Simulation summary

Calculations on a single adatom of W on Cu(100) with one quarter of its top-layer sites taken by Zn with RPBE (remark: not checked against measurements; the adatom is metastable, as it's lower once it enters or rearranges the surface; functionals disagree on its spin; the added element's arrangement is assumed) yield an adatom migration barrier for hopping in the most favorable direction of 0.738 eV and a surface exchange barrier of 0.375 eV. Calculations on a lone Ge adatom on an octahedrally coordinated (1T) SnS2 monolayer with HSE06//r2SCAN+rVV10 (remark: the same calculation in r2SCAN+rVV10 missed its lab check on barriers; may depend on the cell and k-mesh) yield an adatom migration barrier for hopping in the most favorable direction of 0.328 eV.